{"compound": "MgO", "space_group": "Fm-3m", "system": "Pd on Mg's site, charge +1, spin 1/2, about D4h symmetry, nucleus: Pd with 6 O at 2.05 to 2.21 Å, part of the defect and with the most spin", "method": "r2SCAN on HSE06 geometries", "remark": "transition-metal guests' couplings missed their lab check; the orbital term is left out, and may be large", "b(¹⁰⁵Pd) [A∥ = a + 2b] [MHz]": -34.1}
{"compound": "wurtzite AlN", "space_group": "P63mc", "system": "Pd on Al's site, charge +1, spin 1, about C3v symmetry, nucleus: Pd with 4 N at 2.00 to 2.05 Å, part of the defect and with the most spin", "method": "r2SCAN on HSE06 geometries", "remark": "transition-metal guests' couplings missed their lab check; the orbital term is left out, and may be large", "b(¹⁰⁵Pd) [A∥ = a + 2b] [MHz]": 22.6}